[r2SCAN] GaAlNSb in Cc, neutral Sb vacancy, 40-atom cell: M_tot per cell = 1 μ_B, largest local magnetic moment (spin contribution) = 0.093 μ_B
[GAM] chalcopyrite MgSiP2 in I-42d, Nb substituting for Si, 1 in 10: M_tot per cell = 0.995 μ_B, largest local magnetic moment (spin contribution) = 0.662 μ_B
[PBEsol] monoclinic Rb2AgCl7 in C2/m, neutral Rb vacancy, 40-atom simulation cell (remark: doubtful: the moment doesn't fit the electron count, so bands are partly filled on this k-mesh): M_tot per cell = 0.509 μ_B, largest local magnetic moment (spin contribution) = 0.063 μ_B
[PBEsol] BeO in P63/m, neutral Be vacancy, 36-atom cell: M_tot per cell = 2 μ_B, largest local magnetic moment (spin contribution) = 0.376 μ_B
[PBEsol] HP2-silicon(IV) sulfide, Rh atom occupying a Si lattice site (site 3 of 3), 1 out of 12: M_tot per cell = 1 μ_B, largest local magnetic moment (spin contribution) = 0.382 μ_B
[vdW-DF2] Hf4TiS10 in P-3m1, Nb substituting for Ti, 1 in 4 (remark: doubtful): M_tot per cell = 1 μ_B, largest local magnetic moment (spin contribution) = 0.407 μ_B
[r2SCAN] RuIr3 in Pm-3m, Fe substituting for Ir, 1 in 24 (remark: doubtful): M_tot per cell = 2.877 μ_B
[r2SCAN] cubic Ti4Co7Ge6 in Im-3m, Sn atom occupying a Co lattice site (6-fold site), 1 out of 14 (remark: doubtful): M_tot per cell = 18.2 μ_B
[r2SCAN+rVV10] tetragonal Cr4NiGaS8 in I-4m2, neutral S vacancy (next to 3 Cr and 1 Ni), 28-atom simulation cell (remark: doubtful): M_tot per cell = 23.83 μ_B, largest local magnetic moment (spin contribution) = 3.149 μ_B
[r2SCAN] hexagonal Cs2NaGaF6, Hg atom occupying a Na lattice site, 1 out of 4: M_tot per cell = 1 μ_B, largest local magnetic moment (spin contribution) = 0.357 μ_B
[LDA] monoclinic MgZn2SSe2 in Cm, As atom occupying a Se lattice site (site 3 of 4), 1 out of 8 (remark: doubtful: the moment doesn't fit the electron count, so bands are partly filled on this k-mesh): M_tot per cell = 0.555 μ_B, largest local magnetic moment (spin contribution) = 0.230 μ_B
[r2SCAN] trigonal Cd2Zn4S3Se3 in P3m1, neutral Zn interstitial, 48-atom simulation cell (remark: doubtful): M_tot per cell = 0.222 μ_B, largest local magnetic moment (spin contribution) = 0.068 μ_B